Simulation summary

CuAu-ordered InGaSb<sub>2</sub> (space group P-4m2, #115), superlattice period 1 + 1
functional: r²SCAN
cell volume per atom: 32.0 Å³/atom

scandium indium aluminum nitride (Sc<sub>2</sub>InAlN<sub>4</sub>) (space group R-3m, #166), biaxial ε<sub>∥</sub> = -0.75%, (0001) plane
functional: PBEsol
cell volume per atom: 10.7 Å³/atom

WCu5 (space group C2/m)
functional: PBEsol
cell volume per atom: 12.2 Å³/atom

Mg-Y-Sc compound Mg<sub>2</sub>Y<sub>3</sub>Sc (space group P4/mmm, #123), -3% strain applied along the [100] axis
functional: HSE06
cell volume per atom: 28.3 Å³/atom